Simulation summary

Q: What does RPBE give for Pd substitutional for Al at the θ-CuAl2 (211) twin boundary (one solute atom per 0.74 nm²) (remark: not checked against measurements)?
A: The ΔE_seg for the lowest-energy segregation site, bulk CuAl2 substitutional reference (negative = attractive) is -0.63 eV.

Task: estimate the r²SCAN result for Al substituting for Cu at the coincidence interface of Al-terminated θ-CuAl2(001) with Ta-terminated WC-type TaN(0001) (one antisite atom per 1.08 nm², matched at 3:15 surface cells, rotated by 15°, TaN strained by 0.1% and -3.7%) (remark: not checked against measurements; an idealized interface, with no sites tried inside the TaN).
Answer: ΔE_seg for the lowest-energy segregation site, bulk CuAl2 substitutional reference (negative = attractive) -0.47 eV

Task: estimate the rev-vdW-DF2 result for Mn substituting for Cu at the coincidence interface of Al-terminated θ-CuAl2(001) with two sheets of graphene (one solute atom per 1.08 nm², matched at 3:20 surface cells, rotated by 15°, graphene strained by 3.5% and -0.4%) (remark: not checked against measurements; an idealized interface, with no sites tried inside the graphene).
Answer: ΔE_seg for the lowest-energy segregation site, bulk CuAl2 substitutional reference (negative = attractive) 0.18 eV

Q: What does RPBE give for Sn substituting for Al at the coincidence interface of Al-terminated θ-CuAl2(001) with TiN(001) (one solute atom per 0.72 nm², matched at 1:4 surface cells, rotated by 0°, TiN strained by 0.3% and 0.3%) (remark: not checked against measurements; an idealized interface, with no sites tried inside the TiN; the solute relaxes over 1 Å off that site)?
A: The ΔE_seg for the lowest-energy segregation site, bulk CuAl2 substitutional reference (negative = attractive) is 0.17 eV.